{"compound": "one Y atom on substrate-free monolayer 1H-MoSe2 with an isolated O_Se point defect in the top Se sublayer", "method": "RPBE on r2SCAN+rVV10 geometries", "remark": "the same calculation in r2SCAN+rVV10 missed its lab check", "E_bind at the most favourable binding site, free-atom reference, positive when bound [eV]": 2.50, "saddle-point energy for passing through, measured from the free-atom limit [eV]": -0.13, "energy at the most stable site relative to an adatom on the pristine sheet [eV]": -1.11, "energy at the through-sheet saddle point with respect to an adatom on the defect-free sheet [eV]": 1.27}